Simulation summary

CSi (F-43m), under [100] uniaxial compressive stress | DFT (PBEsol) | true stress in compression at 24% strain 42.8 GPa | true stress in compression at 26% strain 43.6 GPa | true stress in compression at 28% strain 44.6 GPa | true stress in compression at 30% strain 45.8 GPa